First-principles data

According to DFT (r2SCAN), tetragonal GeScBiTe4 in I-4m2, #119 (+3% uniaxial strain along [001]) has a unit cell dimension a of 6.064 Å, a lattice parameter c of 12.43 Å, a ρ of 6.084 g/cm^3, a mean nearest-neighbour distance of 2.985 Å, a min. Sc–1NN distance of 2.933 Å and a maximum distance from Sc to its first-shell neighbors of 3.033 Å.